DFT results

Task: estimate the r2SCAN+rVV10 result for the band of the wag of CH2 bonded to C and N (one mode per cell) at the reacting site before the step O-Hf(NEtMe)(OH)2* + H2O → O-Hf(OH)3* + HNEtMe (earlier: Hf(NEtMe)4 binds at O-H and loses NEtMe as HNEtMe, then H2O replaces the grafted group's NEtMe with OH, releasing HNEtMe (twice)) on α-cristobalite SiO2(101) surface with 4.9 single silanol groups per nm² (1.6 nm² cell) (remark: not checked against measurements).
Answer: IR intensity per cell from the dynamic dipole normal to the surface 4.5 km/mol